First-principles data

Q: What does r²SCAN give for wurtzite MgSe [P63mc]?
A: The energy relative to the NiAs type structure is -25.89 meV/atom.